At the PET-OMat-S (machine-learned potential) level, a (10-10)-oriented Li3CeSb2 surface [P-3m1] (7.9 Å film) shows a γ_surf of 0.83 J m-2.
At the HSE06 level, a (11-20)-oriented PtPd2Au surface [C2/m] (6.9 Å film) shows an electronic DOS in a window of about ±0.2 eV centered on the Fermi energy of 0.621 states/eV per atom.
According to PET-MAD-S 1.6 (machine-learned potential), Sc5CuZn4 [P4/mmm] has a V/N of 18.3 Å^3/atom.
According to r²SCAN, the V_Pd^{0} defect in RuPdAs [F-43m] (48-atom cell) has an electronic DOS in a window of about ±0.4 eV centered on the Fermi energy of 0.540 states/eV per atom.
According to GGA-PBEsol, a (1 0 0)-oriented TaVGe surface [P4/nmm] (5.4 Å film) has a γ_surf of 2.70 J m-2.
According to HSE06, a (0 1 0)-oriented MgCdO2 surface [Pmmn] (9.0 Å film) has an average nearest-neighbor distance of 2.166 Å, a slab thickness d between the centres of the outermost atoms of 6.871 Å and a shortest interatomic distance of 2.100 Å.
According to r²SCAN+D3(BJ)-ATM, a (1 0 0)-oriented B3N2P surface [I-4m2] (5.5 Å film) has a γ_surf of 1.49 J m-2.
According to HSE06, a (1 1 1)-oriented Y6Al2O surface [Fm-3m] (10.9 Å film) has an electronic DOS in a window of about ±0.2 eV centered on the Fermi energy of 0.924 states/eV per atom.
At the AM05 level, ZnHg2SeTe2 [C2] (remark: doubtful) shows a harmonic mean of the directional hole effective masses of 0.620 m_e.
At the GGA-PBEsol level, the Ni_Pd defect (next to 4 Hf and 8 Pd) in HfPd6Al [P4/mmm] (1 in 24) shows a substitution energy of 0.58 eV.
At the GGA-PBEsol level, a (0 0 1)-oriented CrPd5Au6 surface [Immm] (11.9 Å film) (remark: not the ground state) shows a magnetic moment of 0.32 Bohr magnetons per atom.
At the r²SCAN level, the Al_C defect in MgSnC2O6 [R-3] (1 in 14) shows an average distance from the impurity site to the 3 nearest atoms of 1.873 Å and a ΔV_atom/V_atom of 2.139 %.